DFT results

low-density amorphous structure of InGaZnO₄ at 4.75 grams per cubic centimetre, O atom (bonded to 2 In and 1 Ga; to 3 In and 1 Ga without the defect; 3.19 Å from the defect) at interstitial H (charge -1; as a hydroxyl; nearest metals Zn at 2.5 Å, In at 2.7 Å, In at 2.7 Å, Ga at 2.9 Å and Ga at 3.6 Å); HSE06 on r2SCAN geometries (remark: such values missed their lab check; a learned potential made the glass; it may ionize in a larger cell; metals trap two of the electrons, and in HSE06 such forms are almost never as stable as charge +1; the sign means little, as η is near 1); C_Q(¹⁷O) 4.89 MHz